First-principles data

TaNbCrFe (space group P4mm) / r²SCAN / density of states at the Fermi level with spin-orbit coupling 0.66 per eV per atom / binding energy per atom relative to free atoms (SOC included) 5.45 eV/atom